DFT-PBEsol gives the band of the torsion of OH bonded to Sn (one mode per cell) at the reacting site before the step Sn-O-H* + HfCl4 → Sn-O-HfCl3* + HCl (earlier: SnCl4 binds at O-H and loses Cl as HCl, then H2O replaces the grafted group's Cl with OH, releasing HCl (three times)) on OH-terminated α-cristobalite SiO2(101) with 4.9 single Si-OH groups per nm² (1.6 nm² cell) (remark: such values missed their lab check in r2SCAN+rVV10; less sure, as it couples to atoms that were held) a harmonic frequency of 396 cm^-1.